Simulation summary

HISS gives the O<sub>2</sub> interstitial in amorphous In-Zn oxide with a cation ratio of In:Zn = 1:5 (remark: a learned potential made the glass; not checked against measurements, and a related check on crystals missed) a standard deviation over sites beside voids of the transition level (0/-2) of 0.26 eV and a standard deviation over sites beside voids of the transition level (0/-1) of 0.29 eV.

r2SCAN+rVV10 predicts that the etch step (*Ge)(*GeH)2GeH → the surface without it + GeH2(g) (GeH2 leaving, with its neighbour's H) on Ge(110), with one H on each top Ge atom (1.36 nm² cell) (remark: the saddle covers only part of the step) has a zero-point correction to the activation barrier of -0.08 eV.